Zr₂Nb₂C₃N (R-3m, #166) was studied in r²SCAN, where its formation energy equals -1.08 eV/atom. SrAg4Cd (P-6m2) was studied in GGA-PBEsol, where its formation energy equals -0.20 eV/atom. Within r²SCAN, SrTeO₃ (strontium tellurite) (P2₁/c, #14) is found to have a formation energy of -2.11 eV/atom. Within r²SCAN, ErMg5Rh6 (Cmmm) is found to have a formation energy of -0.59 eV/atom. ZrGeTe (P4/nmm, #129) was studied in r²SCAN+rVV10, where its formation energy equals -0.92 eV/atom. Within r²SCAN+rVV10, KScP₄O₁₂ (C2/c, #15) is found to have a formation energy of -2.63 eV/atom. Nb₃Se₄ (P6₃/m, #176) was studied in DFT-LDA, where its formation energy equals -0.95 eV/atom. Within r²SCAN, Y₃SnSe₂ (C2/c, #15) is found to have a formation energy of -1.68 eV/atom. Within HSE, chalcopyrite CuAlSe2 (I-42d) is found to have a formation energy of -0.81 eV/atom. Within r²SCAN, Sr3Fe2O5 (Immm) is found to have a formation energy of -2.39 eV/atom. HoCu₂In (Fm-3m, #225) was studied in GGA-PBEsol, where its formation energy equals -0.35 eV/atom. chalcopyrite MgSiP2 (I-42d) was studied in HSE, where its formation energy equals -0.50 eV/atom. YAl₃Ge₃ (R-3, #148) was studied in r²SCAN, where its formation energy equals -0.35 eV/atom. Pd₅Au₃ (Cmmm, #65) was studied in r²SCAN, where its formation energy equals -0.07 eV/atom. Within r²SCAN+rVV10, Hf₆PtC₄ (Cmcm, #63) is found to have a formation energy of -1.08 eV/atom. SrCa₂Rh (Cmcm, #63) was studied in r²SCAN, where its formation energy equals -0.26 eV/atom. Cu2HgIn2S5 (Cm) was studied in HSE, where its formation energy equals -0.55 eV/atom. Within r²SCAN+rVV10, KNaTiO₃ (C2/c, #15) is found to have a formation energy of -2.71 eV/atom. Ba₃CaO₄ (R-3c, #167) was studied in r²SCAN, where its formation energy equals -2.62 eV/atom. Within r²SCAN, ScTa(PO4)2(SO4) (Cc) is found to have a formation energy of -2.57 eV/atom. Within r²SCAN, YbC6 (P63/mmc) is found to have a formation energy of -0.06 eV/atom. When RbClO4 (Pnma) is measured, the formation enthalpy is -437.19 kJ/mol (298 K). cubic RbClO4 (F-43m) was studied in r²SCAN, where its formation energy equals -0.69 eV/atom. Ca₃IrO₆ (P2₁/c, #14) was studied in r²SCAN, where its formation energy equals -2.37 eV/atom. Within r²SCAN+rVV10, LaGaBiSb (C222₁, #20) is found to have a formation energy of -0.77 eV/atom.